Simulation summary

Compound	Space group	System	Theory	Result	expt.
(11-20)-oriented NiPdF6 surface	R-3	slab thickness = 12.3 Å	HSE06	average nearest-neighbour interatomic distance 1.906 Å; separation of the film's two opposite outermost atomic planes 13.21 Å; closest atom–atom distance 1.843 Å	-
orthorhombic TiCaO3	-	substitutional lead on the titanium site (PbTi), 1 out of 8	r²SCAN+rVV10	substitution energy E_sub 8.16 eV	-
AgAu2Pd5	Pbam	substitutional copper on the silver site (CuAg), 1 out of 4	HSE06	substitution energy E_sub -0.12 eV	-
AgInSe2	R-3m	-	PET-OMat-S (machine-learned potential)	heat of formation -0.34 eV/atom	AgInSe2 (I-42d): formation enthalpy = -241.8 kJ/mol
Zr4O	R-3	substitutional chlorine on the oxygen site (ClO) (site 1 of 2), 1 out of 6	HSE06	density of states N(E) averaged over approximately E_F ± 0.4 eV 0.455 states/eV per atom	-
SnY2N	R-3m	neutral tin vacancy defect (VSn), simulation box of 28 atoms	vdW-DF-cx	density of states N(E) averaged over approximately E_F ± 0.4 eV 0.402 states/eV per atom	-
Ga2Mo3VC2	P3m1	-	PET-MAD-S 1.6 (machine-learned potential)	elastic stiffness constant C44 109.5 GPa; ν (Hill average) 0.288; polycrystalline P-wave velocity 5.932 km s⁻¹; transverse elastic wave velocity in the polycrystal 3.237 km s⁻¹; Θ_D (elastic) 458.2 K	-
Bi2Rh3S2	I213	substitutional phosphorus on the sulfur site (PS), 1 out of 8	PET-OMAD-S (machine-learned potential)	substitution energy E_sub 0.31 eV	-